First-principles data

[optB88-vdW//rev-vdW-DF2] reaction Ru(CH3NC(CH3)NCH2)(Me-amd)* → Ru(Me-amd)* + CH3NC(CH3)NCH2* on Al/Ru-terminated RuAl(110), Me-amd: N,N'-dimethylacetamidinate (remark: this method puts whole depositions too far uphill): ΔE_rxn (species adsorbed separately) = 0.35 eV
[r2SCAN+rVV10//rev-vdW-DF2] reaction Rh(MeCp)* → Rh* + (MeCp)* on Rh(100) (remark: this method puts whole depositions too far uphill; a ligand is bound by another atom than usual; an adsorbate's ring lies on the surface, and has nearly left its metal): ΔE_rxn (species adsorbed separately) = -0.11 eV